β-silicon carbide, point defect Hf_C, neutral, Hf relaxed off-center, resembling a vacancy-interstitial pair; r²SCAN + T-matrix and Boltzmann transport (remark: this method missed its lab check; may not be converged in the phonon mesh; rough, as it's largely extrapolated to long waves); k_L (300 K, defect conc. 1e21 cm⁻³) 34.4 W/(m K)
diamond (carbon), point defect Se_C, +2 charge state, excluding phonon scattering by free carriers; r²SCAN + T-matrix and Boltzmann transport (remark: this method missed its lab check on dopants that give free carriers; rough, as it's largely extrapolated to long waves); k_L (300 K, defect conc. 1e21 cm⁻³) 164 W/(m K)
zinc-blende boron nitride, point defect Ta_B, +2 charge state, excluding phonon scattering by free carriers; PBEsol (partly with r²SCAN force constants) + T-matrix and Boltzmann transport (remark: the same calculation in r2SCAN missed its lab check on dopants that give free carriers; the defect's scattering is probably a little low; from a small supercell, whose images affect the defect strongly); κ_ph (T = 300 K, n_def = 1 × 10¹⁷ cm⁻³) 859 W/(m K); lattice thermal conductivity κ_L (300 K, 1e18 defects/cm³) 823 W/(m K); phonon contribution to the thermal conductivity at 300 K with 1 × 10¹⁹ defects per cm³ 630 W/(m K); κ_latt(300 K) at a defect concentration of 1×10²⁰ cm⁻³ 248 W/(m K); k_L (300 K, defect conc. 1e21 cm⁻³) 50.7 W/(m K)